Computed values

Task: estimate the r2SCAN+U result for CsNiAsF6 (space group C2, No. 5).
Answer: main component Vzz of the EFG tensor at Cs -8.41 ×10²¹ V/m², quadrupole asymmetry parameter for cesium 0.11, absolute value of the nuclear quadrupole coupling constant of cesium 0.698 MHz, highest zero-field quadrupole resonance frequency of the Cs nuclei 0.149 MHz, main component Vzz of the EFG tensor at Ni -8.45 ×10²¹ V/m² and quadrupole asymmetry parameter for nickel 0.08

Q: What does r2SCAN+U shifted to the HSE06 gap give for PaGeMoO6 (space group P-31c, No. 163)?
A: The n(E ⊥ c) at 589 nm is 2.29 and the refractive index nc at 589 nm is 2.15.

Q: What does r2SCAN+rVV10 give for PbAmI4 (space group C2/m)?
A: The density-of-states mass md* for holes is 4.3 mₑ, the valence-band effective DOS at 300 K is 2.2e+20 per cm³ and the ΔE to next VB (same spin) is 0.02 eV.

Q: What does r²SCAN give for Ba2UBe2P4 (space group C2/m, No. 12)?
A: The avg. Bader charge (Ba) is 1.32 e, the avg. Bader charge (U) is 1.78 e, the avg. Bader charge (Be) is 1.58 e and the avg. Bader charge (P) is -1.89 e.

Task: estimate the r²SCAN result for K6PaO6 (space group R-3, No. 148).
Answer: main component Vzz of the EFG tensor at K 4.38 ×10²¹ V/m², quadrupole asymmetry parameter for potassium 0.92, absolute value of the nuclear quadrupole coupling constant of potassium 6.39 MHz, highest zero-field quadrupole resonance frequency of the K nuclei 3.61 MHz, main component Vzz of the EFG tensor at O 4.70 ×10²¹ V/m² and quadrupole asymmetry parameter for oxygen 0.16

Q: What does r²SCAN give for WFePd6 (space group P4/mmm)?
A: The E_form is -0.07 eV per atom.

Task: estimate the r²SCAN result for ScMgNiRh (space group F-43m, No. 216).
Answer: volume-specific absorption cross-section σ_abs/V of a small sphere in H₂O (400–700 nm) 23 μm²/μm³ and volume-specific absorption cross-section σ_abs/V of a small sphere in H₂O (700–1350 nm) 5.3 μm²/μm³

Task: estimate the r²SCAN result for PbO2 (space group I4/m, No. 87).
Answer: shortest Pb–O distance 2.16 angstrom

Q: What does r2SCAN+U shifted to the HSE06 gap give for Sr3MnO5 (space group I4/mcm, No. 140)?
A: The photon energy at which the direct absorption coefficient reaches 1 μm⁻¹ is 2.88 eV, the calculated optical absorption onset relative to Eg is 0.05 eV, the photon energy at which the direct absorption coefficient reaches 10 μm⁻¹ is 2.99 eV, the direct contribution to the absorption coefficient at 589 nm is 0.00 per μm and the ideal solar cell efficiency η (thickness L = 0.5 μm, direct absorption) is 5.9 %.

Q: What does r²SCAN give for SrPdSn2 (space group Cmcm, No. 63)?
A: The volume is 26.3 A^3/atom.

Q: What does r²SCAN give for CaPt2Al (space group Pmmn, No. 59)?
A: The calcium 3d density of states at the Fermi energy per eV per calcium atom is 0.15, the platinum 5d density of states at the Fermi energy per eV per platinum atom is 0.15 and the aluminum 3p density of states at the Fermi energy per eV per aluminum atom is 0.36.

Q: What does r2SCAN shifted to the HSE06 gap give for BaNd2MnS5 (space group I4/mcm)?
A: The n(E ⊥ c) at 589 nm is 2.77 and the refractive index nc at 589 nm is 2.81.